## clean (100)-oriented TiN surface, reaction MoCl5 → MoCl4* + Cl* at a full inhibitor layer of iodoethane (bound by EtI → C2H5* + I*; 1.7 per nm²), cell footprint 1.78 nm²
rev-vdW-DF2//r2SCAN+rVV10 results
remark: not checked against measurements; its electronic state is in doubt; the inhibitors move aside, over an unknown barrier
transition-state energy (relative to the separated reactants): -3.84 eV
activation barrier (from the adsorbed state): 0.93 eV
shift of the transition-state energy by the inhibitor (inhibited less uninhibited surface, each at its best site): 0.99 eV
reaction energy (from the separated reactants to the adsorbed products): -4.62 eV

## bare W(110) slab, reaction ZrCp(NMe2)3 → C11H22N3Zr* + H* (by C-H scission; ZrCp(NMe2)3 = (cyclopentadienyl)tris(dimethylamido)zirconium) at a full inhibitor layer of (dimethylamino)trimethylsilane (bound by SiMe3(NMe2) → SiC5H14N* + ½ H2; 2.0 per nm²), less one molecule per cell,, cell footprint 1.48 nm²
r2SCAN+rVV10 results
remark: not checked against measurements; an unconfirmed saddle
transition-state energy (relative to the separated reactants): -1.86 eV
activation barrier (from the adsorbed state): 0.30 eV
shift of the transition-state energy by the inhibitor (inhibited less uninhibited surface, each at its best site): 1.66 eV